When orthorhombic C$_2$Cd$_2$CuK$_2$O$_8$ (Cmce) is calculated with r²SCAN linear response, mean field, the linear-response MFA antiferromagnetic transition temperature T_N is 461 K. We ran r²SCAN linear response, mean field on tetragonal KMn$_4$Sb$_3$ (P4/mmm) (transition: Néel) and found that its linear-response MFA antiferromagnetic transition temperature T_N is 695 K. When monoclinic BaNi$_2$O$_4$Sr (C2/m) (transition: Néel) is calculated with r²SCAN linear response, mean field, the linear-response MFA antiferromagnetic transition temperature T_N is 821 K. When rhombohedral AgF$_6$Pd$_2$Rb (R32) (transition: Néel) is calculated with r²SCAN linear response, mean field, the linear-response MFA antiferromagnetic transition temperature T_N is 883 K. When monoclinic BaFeMnOSe$_2$ (P2$_1$/m) (transition: Néel) is calculated with PBE+U linear response, mean field, the linear-response MFA antiferromagnetic transition temperature T_N is 534 K. We ran r²SCAN linear response, mean field on monoclinic CuF$_2$O$_3$W (Cc) (transition: Néel) and found that its linear-response MFA antiferromagnetic transition temperature T_N is 22 K. When Cs2NiMnCl6 (P4/mmm) is calculated with r²SCAN linear response, mean field, the linear-response MFA antiferromagnetic transition temperature T_N is 410 K. When CaFe2S4 (P4/nbm) is calculated with r²SCAN linear response, mean field, the linear-response MFA antiferromagnetic transition temperature T_N is 1808 K. We ran r²SCAN linear response, mean field on rhombohedral Ca$_3$O$_6$Rh (R$\bar{3}$c) (transition: Néel) and found that its linear-response MFA antiferromagnetic transition temperature T_N is 100 K. We ran PBE linear response, mean field on orthorhombic B$_2$FeMoTc (Cmmm) (transition: Néel) and found that its linear-response MFA antiferromagnetic transition temperature T_N is 415 K. We ran r²SCAN linear response, mean field on Ni2SeS (P-6m2) and found that its linear-response MFA antiferromagnetic transition temperature T_N is 757 K. When orthorhombic potassium tetrafluoroferrate(III) (Cmcm) is calculated with r²SCAN linear response, mean field, the linear-response MFA antiferromagnetic transition temperature T_N is 449 K. We ran r²SCAN linear response, mean field on TlPdF3 (Pm-3m) (transition: Néel) and found that its linear-response MFA antiferromagnetic transition temperature T_N is 1039 K. We ran r²SCAN linear response, mean field on KMnCrTe2 (P42/mmc) (transition: Néel) and found that its linear-response MFA antiferromagnetic transition temperature T_N is 1161 K. When LiCa2CoN2 (Pmmm) (transition: Néel) is calculated with r²SCAN linear response, mean field, the linear-response MFA antiferromagnetic transition temperature T_N is 1332 K. When orthorhombic Fe$_2$KSe$_3$ (Cmcm) (transition: Néel) is calculated with r²SCAN linear response, mean field, the linear-response MFA antiferromagnetic transition temperature T_N is 1797 K. We ran r²SCAN linear response on orthorhombic CsFeMgTe$_3$ (Cmcm) (transition: Néel) and found that its linear-response MFA antiferromagnetic transition temperature T_N is 675 K, its Weiss constant θ from linear-response J$_{ij}$ is -617 K, its width of the magnon spectrum calculated by linear response is 80 meV and its linear-response magnon speed is 47.8 km s⁻¹. We ran r²SCAN linear response on tetragonal ClCu$_2$FeS$_2$ (I$\bar{4}$m2) (transition: Néel) and found that its linear-response MFA antiferromagnetic transition temperature T_N is 1004 K, its Weiss constant θ from linear-response J$_{ij}$ is -976 K, its width of the magnon spectrum calculated by linear response is 123 meV and its linear-response magnon speed is 50.7 km s⁻¹. We ran r²SCAN linear response on CoF3 (C2/c) (transition: Néel) and found that its linear-response MFA antiferromagnetic transition temperature T_N is 471 K. When monoclinic Ac$_2$CuO$_6$Tc (P2$_1$/c) (transition: Néel) is calculated with r²SCAN linear response, mean field, the linear-response MFA antiferromagnetic transition temperature T_N is 554 K. When orthorhombic molybdenum trifluoride (Pnma) (transition: Néel) is calculated with r²SCAN linear response, the linear-response MFA antiferromagnetic transition temperature T_N is 1310 K, the Weiss constant θ from linear-response J$_{ij}$ is -1240 K and the linear-response magnon speed is 51.9 km s⁻¹. We ran PBE+U linear response, mean field on orthorhombic CoKNNa (Pmmm) (transition: Néel) and found that its linear-response MFA antiferromagnetic transition temperature T_N is 973 K. We ran r²SCAN linear response, mean field on tetragonal F$_5$FeK (P4/mmm) and found that its linear-response MFA antiferromagnetic transition temperature T_N is 366 K. When orthorhombic LuMnRbSe$_3$ (Cmcm) is calculated with r²SCAN linear response, mean field, the linear-response MFA antiferromagnetic transition temperature T_N is 265 K. When cubic perovskite AgF$_3$Ni (Pm$\bar{3}$m) (transition: Néel) is calculated with r²SCAN linear response, the linear-response MFA antiferromagnetic transition temperature T_N is 441 K. When tetragonal F$_6$ReV (P4/mmm) (transition: Néel) is calculated with PBE+U linear response, mean field, the linear-response MFA antiferromagnetic transition temperature T_N is 615 K. When MnO (F-43m) (transition: Néel) is calculated with r²SCAN linear response, mean field, the linear-response MFA antiferromagnetic transition temperature T_N is 469 K. When monoclinic Fe$_2$Ga$_2$GeN$_5$ (C2) (transition: Néel) is calculated with r²SCAN linear response, mean field, the linear-response MFA antiferromagnetic transition temperature T_N is 971 K. We ran r²SCAN linear response, mean field on tetragonal FeO$_4$SmSr (I4mm) and found that its linear-response MFA antiferromagnetic transition temperature T_N is 902 K. When tetragonal FeLaO$_4$Sr (I4mm) is calculated with r²SCAN linear response, mean field, the linear-response MFA antiferromagnetic transition temperature T_N is 856 K. When CrPS4 (C2/m) is calculated with r²SCAN linear response, mean field, the linear-response MFA antiferromagnetic transition temperature T_N is 119 K. When rhombohedral O$_6$Tc$_2$Th (R32) is calculated with r²SCAN linear response, mean field, the linear-response MFA antiferromagnetic transition temperature T_N is 1071 K.